Calculated properties

bare Ru(0001) versus amorphous HfO2 with 6.7 OH per nm², initial uptake of HfI4 after the inhibitor (dimethylamino)trimethylsilane (100 Pa; a layer with a one-molecule gap in each cell wherever it stays), precursor at 10 Pa; transition-state theory on r2SCAN+rVV10 (no better than guessing on published processes) (remark: this method missed its lab check on sticking probabilities; first steps on ideal surfaces, not a film's selectivity; one patch of a glass that a learned potential made; this approach missed its lab check on selectivity; uptake on HfO2 is rough; uptake on Ru(0001) may be too high); lg of the substrate-to-substrate uptake rate ratio, Ru(0001) divided by HfO2, T = 150 °C 0.7; lg of the substrate-to-substrate uptake rate ratio, Ru(0001) divided by HfO2, T = 250 °C 1.6